Calculated properties

orthorhombic Na5Co2S4Br [Imm2] by PBEsol+DMFT -> largest long-lived d-shell local moment in the paramagnetic state 2.804 μB, maximum equal-time d-shell moment 2.844 μB
cubic NbCo4Ag [F-43m] by PBEsol+DMFT -> largest long-lived d-shell local moment in the paramagnetic state 0.431 μB, maximum equal-time d-shell moment 1.757 μB, QP mass enhancement 1.722
tetragonal TaPd (110) [P4/nmm], 4.6 Å thick layer by PBEsol+DMFT -> largest long-lived d-shell local moment in the paramagnetic state 0.025 μB, maximum equal-time d-shell moment 0.803 μB, QP mass enhancement 1.010
tetragonal LaMn2Al2C [P4/mmm] by PBEsol+DMFT -> largest long-lived d-shell local moment in the paramagnetic state 1.105 μB, maximum equal-time d-shell moment 2.207 μB
hexagonal RuCo4Cu9 [P-6m2], Ag_Cu (site 4 of 5), dopant: Ag, 11.1% by PBEsol+DMFT (remark: doubtful: differences from other cells or methods may come from unequal k-meshes, smearings or other settings) -> largest long-lived d-shell local moment in the paramagnetic state 1.174 μB, maximum equal-time d-shell moment 1.720 μB
orthorhombic TiCo (100) [Pnma], 5.2 Å thick layer by PBEsol+DMFT -> largest long-lived d-shell local moment in the paramagnetic state 0.192 μB, maximum equal-time d-shell moment 1.670 μB, QP mass enhancement 1.294
tetragonal HfNbMn2 (110) [P4/mmm], 8.7 Å thick layer by PBEsol+DMFT -> largest long-lived d-shell local moment in the paramagnetic state 1.391 μB, maximum equal-time d-shell moment 2.400 μB, QP mass enhancement 1.993
CoAl11 [P-3m1], neutral Al-on-Co antisite, 48-atom cell by PBEsol+DMFT -> largest long-lived d-shell local moment in the paramagnetic state 0.277 μB, maximum equal-time d-shell moment 1.382 μB
tetragonal Cr2As [P4/nmm] by PBEsol+DMFT -> largest long-lived d-shell local moment in the paramagnetic state 3.614 μB, maximum equal-time d-shell moment 3.848 μB
RuFeIr3, (001) film, about 10 Å thick (on the ordered crystal's own axes), with Pd for the outermost Ir by PBEsol+DMFT -> largest long-lived d-shell local moment in the paramagnetic state 1.165 μB, maximum equal-time d-shell moment 2.156 μB, QP mass enhancement 1.620
tetragonal Sc2TiZnN [P4/mmm] by PBEsol+DMFT -> largest long-lived d-shell local moment in the paramagnetic state 0.192 μB, maximum equal-time d-shell moment 1.624 μB, QP mass enhancement 1.167
orthorhombic MnFeGe [Pmmn] by PBEsol+DMFT -> largest long-lived d-shell local moment in the paramagnetic state 3.026 μB, maximum equal-time d-shell moment 3.299 μB
Cr3GaTiSe8 [R3m] by PBEsol+DMFT -> largest long-lived d-shell local moment in the paramagnetic state 3.188 μB, maximum equal-time d-shell moment 3.407 μB
hexagonal Ta2RuFe3 (10-10) [P63/mmc], 8.2 Å thick layer by PBEsol+DMFT -> largest long-lived d-shell local moment in the paramagnetic state 2.146 μB, maximum equal-time d-shell moment 2.542 μB, QP mass enhancement 2.636
CaMnF6 [Fm-3m] by PBEsol+DMFT -> largest long-lived d-shell local moment in the paramagnetic state 2.952 μB, maximum equal-time d-shell moment 3.100 μB
spinel GeCu2O4 [I41/amd], Ga substituting for Ge, 1 in 4 by PBEsol+DMFT -> largest long-lived d-shell local moment in the paramagnetic state 0.738 μB, maximum equal-time d-shell moment 0.925 μB
cubic NbCo4Au [F-43m], Nb_Au[0], simulation box of 24 atoms by PBEsol+DMFT -> largest long-lived d-shell local moment in the paramagnetic state 0.469 μB, maximum equal-time d-shell moment 1.759 μB
tetragonal YMn2B2 [I4/mmm] by PBEsol+DMFT -> largest long-lived d-shell local moment in the paramagnetic state 1.088 μB, maximum equal-time d-shell moment 2.206 μB
rhombohedral Ta4Mo2RuCo [R-3m] by PBEsol+DMFT -> largest long-lived d-shell local moment in the paramagnetic state 0.826 μB, maximum equal-time d-shell moment 1.663 μB
inverse Heusler Mn2CoGe [F-43m], In substituting for Ge, 1 in 8 by PBEsol+DMFT -> largest long-lived d-shell local moment in the paramagnetic state 2.867 μB, maximum equal-time d-shell moment 3.171 μB
tetragonal NbMnAu2 [P4/mmm] by PBEsol+DMFT -> largest long-lived d-shell local moment in the paramagnetic state 3.792 μB, maximum equal-time d-shell moment 3.898 μB
hexagonal FeAl6Si2 (10-10) [P-62m], 5.8 Å thick layer by PBEsol+DMFT -> largest long-lived d-shell local moment in the paramagnetic state 0.562 μB, maximum equal-time d-shell moment 1.711 μB, QP mass enhancement 1.344
Mn4N [Pm-3m] by PBEsol+DMFT -> largest long-lived d-shell local moment in the paramagnetic state 2.980 μB, maximum equal-time d-shell moment 3.343 μB
perovskite ErCrO3 (100), 5.5 Å thick layer by PBEsol+DMFT -> largest long-lived d-shell local moment in the paramagnetic state 2.815 μB, maximum equal-time d-shell moment 2.978 μB
monoclinic Co2AsO4Cl [P21/m] by PBEsol+DMFT -> largest long-lived d-shell local moment in the paramagnetic state 2.867 μB, maximum equal-time d-shell moment 2.892 μB
hexagonal PtNi6Sn [P-6m2], Vac_Ni[0] (site 1 of 2), simulation box of 24 atoms by PBEsol+DMFT -> largest long-lived d-shell local moment in the paramagnetic state 0.251 μB, maximum equal-time d-shell moment 1.032 μB
tetragonal Fe2PtNi2 [P4mm], Al_Ni (site 1 of 4), dopant: Al, 12.5% by PBEsol+DMFT -> largest long-lived d-shell local moment in the paramagnetic state 2.331 μB, maximum equal-time d-shell moment 2.638 μB
orthorhombic Ni4In6BiSb [Amm2] by PBEsol+DMFT -> largest long-lived d-shell local moment in the paramagnetic state 0.055 μB, maximum equal-time d-shell moment 0.956 μB, QP mass enhancement 1.171
hexagonal LaScNiP2 [P63mc], Vac_La[0], simulation box of 30 atoms by PBEsol+DMFT -> largest long-lived d-shell local moment in the paramagnetic state 0.143 μB, maximum equal-time d-shell moment 1.015 μB
Ta2CrFe3 [R-3m], V substituting for Cr, 1 in 4 by PBEsol+DMFT -> largest long-lived d-shell local moment in the paramagnetic state 0.441 μB, maximum equal-time d-shell moment 1.961 μB
D019 WCo3 [P63/mmc] by PBEsol+DMFT -> largest long-lived d-shell local moment in the paramagnetic state 0.205 μB, maximum equal-time d-shell moment 1.453 μB
cubic Cs2MnBr6 [Fm-3m], Bi_Mn, substituted fraction x = 1/4 by PBEsol+DMFT -> largest long-lived d-shell local moment in the paramagnetic state 3.442 μB, maximum equal-time d-shell moment 3.643 μB